{"formula": "Li2CuFeF7", "sg": "Imma", "xc": "PBE+U", "formation energy from the elements [eV/atom]": -2.55}
{"formula": "monoclinic Ga8P5As3", "sg": "Pm, no. 6", "xc": "SevenNet-0+D3(BJ) (machine-learned potential)", "remark": "without LO-TO splitting", "highest-frequency Γ mode without LO–TO splitting [cm⁻¹]": 337}
{"formula": "rhombohedral Al2O3", "sg": "R3m, no. 160", "xc": "PBEsol", "formation energy from the elements [eV/atom]": -3.04, "lab value": "Al2O3 (corundum, R-3c): formation enthalpy -1675.7 kJ/mol (single crystal, 298.15 K, combustion calorimetry)"}
{"formula": "delafossite ScCuO2", "sg": "R-3m", "xc": "LAK", "remark": "doubtful: it includes the strain energy of another functional's geometry", "formation energy from the elements [eV/atom]": -2.71}
{"formula": "orthorhombic B3N2P", "sg": "Imm2, no. 44", "xc": "PET-MAD-S 1.6 (machine-learned potential)", "mean atomic volume [Å³ per atom]": 7.7}
{"formula": "monoclinic Sn6In3AgAu2", "sg": "Cm, no. 8", "xc": "PBE", "formation energy from the elements [eV/atom]": -0.02}
{"formula": "In2GaAlO6", "sg": "P-6m2", "case": "-2% biaxial strain in the (11-20) plane", "xc": "PBEsol", "out-of-plane strain normal to (11-20) [%]": 2.175}
{"formula": "Ti3PtS8", "sg": "R-3m", "case": "on the lattice of Sn3PtS8", "xc": "HSE06", "calculated lowest direct bandgap [eV]": 1.005}